Simulation summary

Q: What does r²SCAN give for MgZnAl (space group P-62m)?
A: The interband ε2 (0.5 eV) is 116, the interband ε2 (0.75 eV) is 60, the interband ε2 (1 eV) is 57, the interband ε2 (1.25 eV) is 41, the interband ε2 (1.5 eV) is 34 and the interband ε2 (2 eV) is 26.